First-principles data

We ran rVV10 on Hf4SSe7 [P3m1] and found that its calculated band gap is 0.46 eV.
When VF2Cl2 [P2/c] (at 3 GPa) is calculated with r²SCAN, the largest local magnetic moment (spin contribution) is 0.905 Bohr magnetons.
We ran GGA-PBEsol on ScGa2 [P6/mmm] (remark: without LO-TO splitting) and found that its maximum zone-center phonon frequency (no LO-TO splitting) is 247 cm⁻¹.
We ran HSE06 on LiCuInAlTeS$_{3}$ [P1] and found that its cell volume per atom is 22.7 Å³ per atom.
We ran SevenNet-l3i5 (machine-learned potential) on MgGe$_{2}$O$_{5}$ [Cmcm] and found that its minimum optical phonon frequency ω$_{min}$ at the Γ point (imaginary modes negative) is 112.0 cm⁻¹.
When intermetallic LaCo$_{2}$Ga$_{2}$ [I4/mmm] is calculated with MACE-MPA-0 (machine-learned potential), the minimum optical phonon frequency ω$_{min}$ at the Γ point (imaginary modes negative) is 86.79 cm⁻¹.
We ran GGA-PBEsol on HfRh6Ga [P4/mmm] and found that its density of states within about 0.2 eV of the Fermi energy is 0.825 states/eV per atom, its polycrystalline shear modulus in the Voigt-Reuss-Hill approximation is 100.7 GPa, its polycrystalline Young's modulus (Hill) is 265.8 GPa, its C$_{11}$ is 407.1 GPa, its C$_{12}$ is 121.9 GPa and its C$_{13}$ is 204.9 GPa.
When intermetallic BaCdIn$_{3}$ [I$\bar{4}$m2] (ε_[100] = +2%, uniaxial) is calculated with r2SCAN+SOC, the calculated band gap is 0.00 eV.
We ran HSE06 on scandium gallium bismuth sulfide (ScGaBi$_{2}$S$_{6}$) [Pm] and found that its formation energy is -0.84 eV atom⁻¹.
We ran GGA-PBEsol on KIrSe2 [R-3m] (remark: without LO-TO splitting) and found that its maximum zone-center phonon frequency (no LO-TO splitting) is 220 cm⁻¹.
We ran LDA+SOC on Rh7Co [Fm-3m] (remark: not the ground state) and found that its net magnetization is 0.34 μB per atom.
We ran GGA-PBEsol on magnesium zirconium nitride (MgZrN$_{2}$) [I4$_{1}$/amd] (-2% equibiaxial strain in (001)) and found that its cell volume per atom is 11.0 Å³ per atom.
We ran HSE06 on CdSiP2 [I-42d] (+1.5% uniaxial strain along [100], other dimensions held) and found that its minimum optical phonon frequency ω$_{min}$ at the Γ point (imaginary modes negative) is 71.42 cm⁻¹.
We ran r²SCAN on calcium oxide (CaO$_{3}$) [Aea2] and found that its calculated smallest direct gap is 3.005 eV.
We ran HSE06 on intermetallic MgYZnGa [F$\bar{4}$3m] and found that its minimum optical phonon frequency ω$_{min}$ at the Γ point (imaginary modes negative) is 124.6 cm⁻¹.
We ran HSE03 on KCuS [Cmcm] and found that its K$_{0}$ is 15 GPa.